First-principles data

tetragonal Bi<sub>4</sub>TeY<sub>5</sub> (space group I4/m), neutral yttrium-on-bismuth antisite defect (YBi), supercell of 30 atoms
functional: HSE
DOS near E<sub>F</sub> (about ±0.4 eV): 0.385 states/eV per atom

hexagonal AuCu<sub>6</sub>In (space group P-6m2), neutral vacant copper site (VCu) (site 2 of 2), supercell of 24 atoms
functional: PBEsol+D3
DOS near E<sub>F</sub> (about ±0.4 eV): 0.290 states/eV per atom